| Formula | Symmetry | Case | Method | Remark | Result |
|---|---|---|---|---|---|
| monoclinic Ti7O9N2 | C2/m | - | DFT (r2SCAN) | - | shear modulus 104 GPa; Young's modulus E 265 GPa |
| cubic ScAu2Sn | Fm-3m | - | Meep, on r²SCAN | - | dense-line contrast of the mask 93.3 %; mask's best-focus shift between two pitches 8.6 nm |
| hexagonal YNb3S6 | P6322 | - | r²SCAN+rVV10 | - | calculated E_gap 0.64 eV |
| trigonal AsP | P3m1 | - | DFT (r2SCAN) | - | shear modulus 20 GPa; Young's modulus E 46 GPa |
| cubic Bi2Re2O7 | Fd-3m | - | DFT (r2SCAN) | - | total magnetic moment per atom 0.00 Bohr magnetons per atom |
| tetragonal V2Ga5 | P4/mbm | - | DFT (r2SCAN) | - | bulk modulus B0 107 GPa |
| orthorhombic Mn3TaO8 | Immm | - | hybrid DFT (HSE06) | - | total magnetic moment per atom 0.00 Bohr magnetons per atom |
| triclinic Bi2O2(TeO3) | P1 | - | r²SCAN+rVV10 | - | heat of formation -1.32 eV per atom |
| (010)-oriented α-Zn3V2O8 surface | - | - | DFT (r2SCAN) | - | surface energy 0.75 J/m² |
| cubic LiFe2Rh3O8 | P4332 | temperature: 300, grain: 50 | DFT (PBEsol) | without scattering by spins | κL in the highest-conductivity direction (BTE, PBEsol, 300 K) 17.38 W/(m K); PBEsol-BTE mean phonon thermal conductivity at 300 K neglecting phonon-isotope scattering 17.40 W/(m K); lattice thermal conductivity along the a axis at 300 K from the Boltzmann transport equation with the PBEsol functional 17.38 W/(m K); κph,b (300 K, PBEsol BTE) 17.38 W/(m K); phonon contribution to the thermal conductivity along c at 300 K (Peierls–Boltzmann equation, GGA-PBEsol) 17.38 W/(m K) |
| orthorhombic Cs2BaHgSiTe5 | Pnma | - | DFT (r2SCAN) | - | cell volume per atom 41.1 Å³/atom |
| trigonal Mg2ScAsSe2 | P3m1 | - | r²SCAN+rVV10 | - | cell volume per atom 20.6 Å³/atom |